DFT results

Compound & Symmetry & System & Functional & Remark & Result \\
\hline
YAu2Ga2 & I4/mmm & - & r2SCAN+SOC & - & DOS near EF (about ±0.2 eV) 0.440 states/eV per atom \\
TiNbGe & P4/nmm & (100) surface, 10.8 Å film & WC & - & DOS near EF (about ±0.2 eV) 0.848 states/eV per atom \\
MgPd2Ag6 & C2/m & - & r2SCAN+rVV10 & - & DOS near EF (about ±0.2 eV) 0.267 states/eV per atom \\
LaAuAgGe2 (100) surface & I-4m2 & 8.7 Å film & PBEsol+D3(BJ) & - & DOS near EF (about ±0.2 eV) 0.507 states/eV per atom \\
Y2Mo2Ge2C & C2/m & - & MS-B86bl & - & DOS near EF (about ±0.2 eV) 0.267 states/eV per atom \\
Ti4Ir2Co (0001) surface & R-3m & 13.8 Å film & DFT (r2SCAN) & - & DOS near EF (about ±0.2 eV) 0.595 states/eV per atom; spin polarisation near the Fermi level 36.30 %; largest on-site spin moment 1.507 μ_B \\
Sc3RhCo2 (101) surface & P4/mmm & 5.9 Å film & DFT (r2SCAN) & doubtful & DOS near EF (about ±0.2 eV) 0.486 states/eV per atom; spin polarisation near the Fermi level 28.84 % \\
RuCoCuAl & F-43m & - & hybrid DFT (HSE06) & - & DOS near EF (about ±0.2 eV) 0.298 states/eV per atom; spin polarisation near the Fermi level -23.20 %; largest on-site spin moment 1.761 μ_B \\
NiAu2Sn4 & C2/m & - & N12 & - & DOS near EF (about ±0.2 eV) 0.382 states/eV per atom \\
Sr2AuIn3 (010) surface & Cm & 7.3 Å film & r2SCAN+SOC & - & DOS near EF (about ±0.2 eV) 0.651 states/eV per atom \\
MgLaY (100) surface & I4mm & 5.6 Å film & DFT (r2SCAN) & - & DOS near EF (about ±0.2 eV) 1.267 states/eV per atom \\
AuCu2 (110) surface & I4/mmm & 10.8 Å film & DFT-LDA & - & DOS near EF (about ±0.2 eV) 0.336 states/eV per atom \\
NaCl-type silver monofluoride (001) surface & - & 7.3 Å film & rev-vdW-DF2 & - & DOS near EF (about ±0.2 eV) 0.238 states/eV per atom \\
Y2ZnIn & Fm-3m & - & DFT-LDA & - & DOS near EF (about ±0.2 eV) 0.766 states/eV per atom; mean Fermi speed 3.081 10⁵ m/s \\
La2IrPd (010) surface & P21/m & 4.4 Å film & N12 & - & DOS near EF (about ±0.2 eV) 0.726 states/eV per atom \\
Ca2PdAu (110) surface & Fm-3m & 12.5 Å film & BEEF-vdW & doubtful & DOS near EF (about ±0.2 eV) 0.522 states/eV per atom \\
PtSn2 (010) surface & P21/c & 13.1 Å film & MS-PBEl & - & DOS near EF (about ±0.2 eV) 0.416 states/eV per atom \\
PdAuIn4 & P4/mmm & (101) surface, 7.4 Å film & r2SCAN+D3(BJ)-ATM & - & DOS near EF (about ±0.2 eV) 0.376 states/eV per atom \\
La2AgCu & Pmn21 & - & r2SCAN+SOC & - & DOS near EF (about ±0.2 eV) 0.666 states/eV per atom \\
Fe5Ge (11-20) surface & P-3m1 & 4.0 Å film & DFT (r2SCAN) & - & DOS near EF (about ±0.2 eV) 0.646 states/eV per atom; spin polarisation near the Fermi level -50.19 %; largest on-site spin moment 2.947 μ_B \\
La3Si2C2 (100) surface & I4/mmm & 9.5 Å film & DFT (PBEsol) & - & DOS near EF (about ±0.2 eV) 0.790 states/eV per atom \\
Au6CuIn2 & P42/mnm & (110) surface, 12.5 Å film & DFT (PBEsol) & - & DOS near EF (about ±0.2 eV) 0.328 states/eV per atom \\
CdCoOS & - & thin (100)-oriented layer, about 11 Å thick (on the ordered crystal's own axes) & DFT (r2SCAN) & - & DOS near EF (about ±0.2 eV) 0.328 states/eV per atom; spin polarisation near the Fermi level -38.90 %; largest on-site spin moment 2.500 μ_B \\
SrLaAg2Ge2 & P-3m1 & - & DFT (PBEsol) & - & DOS near EF (about ±0.2 eV) 0.652 states/eV per atom; G_Hill 29.73 GPa; Young's modulus E in the Hill approximation 76.45 GPa; second-order elastic constant C11 125.1 GPa; second-order elastic constant C12 39.59 GPa; second-order elastic constant C13 47.23 GPa \\